Computed values

formula; symmetry; method; bulk modulus [GPa]
trigonal Ga₄SSe₂Te; P3m1; PBE+D3(BJ); 30